First-principles data

Formula  Space group  Case  Theory  Remark  Result
AlCdAuTe<sub>3</sub>  Cm, no. 8  -  DFT (r2SCAN)  -  lowest zone-center optical phonon frequency (negative if imaginary) 20.86 cm^-1
TiZrSr<sub>2</sub>O<sub>6</sub>  C2/m, no. 12  -  rigid-ion Morse (force field)  -  lowest zone-center optical phonon frequency (negative if imaginary) 21.10 cm^-1
SnGe<sub>2</sub>O<sub>6</sub>  P-31m, no. 162  -  DFT (r2SCAN)  -  lowest zone-center optical phonon frequency (negative if imaginary) 174.3 cm^-1; mean clamped-ion dielectric constant 4.101; long-wavelength index of refraction (isotropic average) 2.025
ZnCoPb<sub>2</sub>O<sub>2</sub>Se<sub>2</sub>  P3m1, no. 156  -  hybrid DFT (HSE06)  not the ground state  lowest zone-center optical phonon frequency (negative if imaginary) 30.80 cm^-1
RuWNbTa  P4mm, no. 99  -  DFT-PBEsol  -  lowest zone-center optical phonon frequency (negative if imaginary) 112.8 cm^-1; phonon-induced electrical resistivity parallel to the basal plane at 300 K 14.16 micro-ohm cm; phonon contribution to the c-axis resistivity at 300 K 17.48 micro-ohm cm; total EPC strength λ 0.248; 300 K electron mean free path 14.15 nm
RbMgCsF4  I4mm  on the lattice of RbMgTlF4  DFT (r2SCAN)  -  lowest zone-center optical phonon frequency (negative if imaginary) 77.59 cm^-1; mean clamped-ion dielectric constant 2.262; long-wavelength index of refraction (isotropic average) 1.504; optical anisotropy Δn (n<sub>e</sub> − n<sub>o</sub>) -0.008
cadmium metatantalate (CdTa<sub>2</sub>O<sub>6</sub>)  Imm2, no. 44  -  DFT (r2SCAN)  -  lowest zone-center optical phonon frequency (negative if imaginary) 67.92 cm^-1; mean clamped-ion dielectric constant 5.142; long-wavelength index of refraction (isotropic average) 2.268
YScCu2Ga2  P-3m1  at 3 GPa  DFT (r2SCAN)  -  lowest zone-center optical phonon frequency (negative if imaginary) 90.10 cm^-1
TiGeO<sub>4</sub>  I-4m2, no. 119  -  SG4  -  lowest zone-center optical phonon frequency (negative if imaginary) 186.3 cm^-1; mean clamped-ion dielectric constant 5.312; long-wavelength index of refraction (isotropic average) 2.305; optical anisotropy Δn (n<sub>e</sub> − n<sub>o</sub>) 0.018
RuNaO<sub>3</sub>  P2<sub>1</sub>/m, no. 11  -  DFT-PBEsol  -  lowest zone-center optical phonon frequency (negative if imaginary) 80.39 cm^-1
GaCd<sub>2</sub>CuSe<sub>4</sub>  I-4, no. 82  (110) in-plane biaxial strain of -1.2%  SevenNet-l3i5 (machine-learned potential)  -  lowest zone-center optical phonon frequency (negative if imaginary) 46.81 cm^-1
Pt<sub>5</sub>W  P-62m, no. 189  +2% uniaxial strain parallel to [1-100]  DFT-PBEsol  -  lowest zone-center optical phonon frequency (negative if imaginary) 76.25 cm^-1